Simulation summary

Crystal; System; Theory; Remark; Result
aqueous reaction of water with the InAs model cluster In(OH)2(H2O)-AsH2 that breaks the In–As bond; no extra explicit H2O, [etchant] = 1 M, hydrolytic pathway; ωB97M-V/SMD//B3LYP-D4; "this method missed its lab check; the change with temperature is unreliable; the metal has fewer neighbors than in many solids, so may react far more easily than its film; the metal may hold too few waters; ωB97M-V's barriers on metals are below measured ones"; "Gibbs energy barrier at 80 °C (largest rise from the reactants or any minimum reached first) 122.8 kJ/mol; log10 of the Eyring rate per bond in s⁻¹ (80 °C, in pure water) -5.3; Gibbs energy barrier at 160 °C (largest rise from the reactants or any minimum reached first) 131.4 kJ/mol; log10 of the Eyring rate per bond in s⁻¹ (160 °C, in pure water) -2.9"
aqueous Ti-O scission with OH⁻ as the etching species (Ti(OH)3-OTi(OH)3 cluster for TiO2); 6 additional explicit water molecules, 1 M etchant, hydrolysis; ωB97M-V/SMD//B3LYP-D4; "this method missed its lab check; the change with temperature is unreliable; the metal has fewer neighbors than in many solids, so may react far more easily than its film; the metal may hold too few waters; ωB97M-V's barriers on metals are below measured ones; forms with a further bridge, which can be much lower, were left out"; "Gibbs energy barrier at 80 °C (largest rise from the reactants or any minimum reached first) 37.5 kJ/mol; log10 of the Eyring rate per bond in s⁻¹ (80 °C, 1 mol/L of etchant) 7.3"